DFT results

When aqueous etching of the B–O linkage of the cluster B(OH)F-OSi(OH)3, modelling borosilicate glass, by HF in combination with H3PO4 (3 further explicit waters, etchant at 1 mol/L, its parts already together, an alternative to the lowest path found, associative path) is calculated with PBE0-D3(BJ)/SMD//B3LYP-D4 (remark: this method missed its lab check; rough, as a constrained structure stands in for a saddle), the Gibbs energy barrier at 25 °C (largest rise from the reactants or any minimum reached first) is 48.5 kJ/mol.
We ran r²SCAN-D4/SMD//B3LYP-D4 on the reaction of HF with Si(GeH3)(SiH3)(OH)–GeH3 (model compound for SiGe) that cleaves the Si–Ge linkage in aqueous solution (3 further explicit waters, etchant at 1 mol/L, an alternative to the lowest path found, associative path) (remark: this method missed its lab check; rough, as a constrained structure stands in for a saddle; ωB97M-V's barriers for Ge and SiGe are far above those from measured etch rates) and found that its Gibbs energy barrier at 25 °C (largest rise from the reactants or any minimum reached first) is 72.4 kJ/mol.